Task: estimate the r2SCAN result for orthorhombic Cu<sub>2</sub>Si [Cmcm].
Answer: shear modulus 68.7 GPa, Young's modulus 179 GPa, Poisson ratio 0.30, density 7.22 g/cm³, hydrostatic bulk modulus 149 GPa and universal anisotropy index 0.36

Task: estimate the r2SCAN result for NiRu3P4 [Pm].
Answer: shear modulus 94.3 GPa, Young's modulus 245 GPa, Poisson ratio 0.30, density 7.59 g/cm³, hydrostatic bulk modulus 201 GPa and universal anisotropy index 0.25

Task: estimate the r2SCAN result for cubic TmP (thulium phosphide) [Fm-3m].
Answer: shear modulus 70.7 GPa, Young's modulus 170 GPa, Poisson ratio 0.20, density 7.66 g/cm³, hydrostatic bulk modulus 96.1 GPa and universal anisotropy index 0.38
Experimentally, TmP (Fm-3m) has a density of 7.669 g/cm³ (X-ray).

Q: What does r2SCAN give for K2MoH7 [C2/c]?
A: The shear modulus is 25.8 GPa, the Young's modulus is 63.6 GPa, the Poisson ratio is 0.23, the density is 2.74 g/cm³, the hydrostatic bulk modulus is 38.9 GPa and the universal anisotropy index is 0.62.

Task: estimate the r2SCAN+U result for Bi2NiGeO6 [R3].
Answer: shear modulus 53.9 GPa, Young's modulus 141 GPa, Poisson ratio 0.31, density 8.92 g/cm³, hydrostatic bulk modulus 116 GPa and universal anisotropy index 0.86

Task: estimate the r2SCAN result for orthorhombic Al<sub>6</sub>GaRu<sub>5</sub> [Immm].
Answer: shear modulus 107 GPa, Young's modulus 273 GPa, Poisson ratio 0.27, density 7.56 g/cm³, hydrostatic bulk modulus 196 GPa and universal anisotropy index 0.24

Task: estimate the r2SCAN result for monoclinic GaGe<sub>2</sub>NaO<sub>6</sub> [C2/c].
Answer: shear modulus 53.0 GPa, Young's modulus 135 GPa, Poisson ratio 0.27, density 4.87 g/cm³, hydrostatic bulk modulus 92.0 GPa and universal anisotropy index 0.95

Q: What does r2SCAN give for rhombohedral Ba<sub>3</sub>Lu<sub>4</sub>O<sub>9</sub> [R3]?
A: The shear modulus is 57.8 GPa, the Young's modulus is 149 GPa, the Poisson ratio is 0.29, the density is 8.07 g/cm³, the hydrostatic bulk modulus is 120 GPa and the universal anisotropy index is 0.36.